Computed values

PtNb₂ [I4/mcm, tetragonal] (6 GPa) was studied in WC, where its calculated VBM–CBM gap equals 0.00 eV. As measured, PtNb2 (P42/mnm) at ambient pressure has a band gap of 0 eV (a metal, no gap). GaTi₂B₃ [Imm2, orthorhombic] was studied in r2SCAN+D3(BJ), where its calculated VBM–CBM gap equals 0.00 eV. Within MS-B86bl, HfTiZnIn [P4mm] (+1.2% biaxial strain in the (001) plane) is found to have a calculated VBM–CBM gap of 0.00 eV. cubic Na₃Sb was studied in DFT (LDA), where its calculated VBM–CBM gap equals 0.58 eV. In the lab, Na3Sb (hexagonal, P63/mmc) shows a band gap of 1.1 eV (n-type photocathode).